Computed values

According to one-shot HSE06 on r²SCAN+rVV10 orbitals and geometries, a free-standing (110) film of 6 cation layers cut from rutile (P42/mnm) SnO2 (2×1 cell, bare, doped with 2 Ga for Sn and 1 O vacancy per 43 Å² cell, dopants in the second cation layer) (remark: not checked against measurements) has a solution energy (taking up β-Ga2O3 and giving off rutile SnO2) of 0.891 eV per Ga.